Simulation summary

SiCl adlayer on the Si/Ti-terminated Ti5Si3(0001) surface, 1.44 nm² cell
functional: RPBE//rev-vdW-DF2
remark: not checked against measurements; at best metastable in rev-vdW-DF2; lies above a mixture of thinner and denser layers in rev-vdW-DF2; the program warned about an electronic state
mean formation energy per adsorbate (6.3 per nm², against SiH4(g), HCl(g) and H2(g)): -0.76 eV

adlayer of dmap on Al/Cu-terminated θ-CuAl2(101), 1.41 nm² cell, dmap: 1-dimethylamino-2-propoxide
functional: rev-vdW-DF2
remark: not checked against measurements; the surface itself rearranges; at best metastable in rev-vdW-DF2; lies above a mixture of thinner and denser layers in rev-vdW-DF2
mean formation energy per adsorbate (2.8 per nm², against CH4(g), H2O(g), NH3(g) and H2(g)): 3.18 eV

an adlayer of atomic H on Al-terminated Ni2Al3(10-11), 1.21 nm² cell
functional: RPBE//rev-vdW-DF2
remark: not checked against measurements
mean formation energy per adsorbate (0.8 per nm², against H2(g)): -0.36 eV
mean formation energy per adsorbate (4.1 per nm², against H2(g)): -0.24 eV
mean formation energy per adsorbate (10.8 per nm², against H2(g)): -0.07 eV
mean formation energy per adsorbate (12.4 per nm², against H2(g)): -0.06 eV

adlayer of Me-amd on Al/Cu-terminated η2-CuAl(001) (axes b < c < a), 1.48 nm² cell, Me-amd: N,N'-dimethylacetamidinate
functional: rev-vdW-DF2
remark: not checked against measurements; a forced packing, past saturation
mean formation energy per adsorbate (4.1 per nm², against CH4(g), NH3(g) and H2(g)): 3.10 eV

adlayer of NH2 on Al-terminated D023-ZrAl3(110), 1.47 nm² cell
functional: optB88-vdW//rev-vdW-DF2
remark: not checked against measurements; the surface itself rearranges; lies above a mixture of thinner and denser layers in rev-vdW-DF2
mean formation energy per adsorbate (8.2 per nm², against NH3(g) and H2(g)): -0.93 eV

an adlayer of atomic Cl on Rh(100), 1.16 nm² cell
functional: r2SCAN+rVV10//rev-vdW-DF2
mean formation energy per adsorbate (0.9 per nm², against Cl2(g)): -2.77 eV
mean formation energy per adsorbate (3.4 per nm², against Cl2(g)): -2.74 eV
mean formation energy per adsorbate (5.2 per nm², against Cl2(g)): -2.60 eV
mean formation energy per adsorbate (6.9 per nm², against Cl2(g)): -2.45 eV
mean formation energy per adsorbate (7.7 per nm², against Cl2(g)): -2.33 eV
mean formation energy per adsorbate (8.6 per nm², against Cl2(g)): -2.24 eV

CN adlayer on the Al/Ru-terminated RuAl(110) surface, 1.01 nm² cell
functional: r2SCAN+rVV10//rev-vdW-DF2
remark: not checked against measurements; lies above a mixture of thinner and denser layers in rev-vdW-DF2; the slab's lower magnetic state isn't used
mean formation energy per adsorbate (8.9 per nm², against CH4(g), NH3(g) and H2(g)): 2.40 eV

adlayer of PtCp on Pt(111), 1.69 nm² cell
functional: optB88-vdW//rev-vdW-DF2
remark: not checked against measurements; lies above a mixture of thinner and denser layers in rev-vdW-DF2
mean formation energy per adsorbate (1.8 per nm², against Pt(s), CH4(g) and H2(g)): 5.17 eV
mean formation energy per adsorbate (3.0 per nm², against Pt(s), CH4(g) and H2(g)): 5.32 eV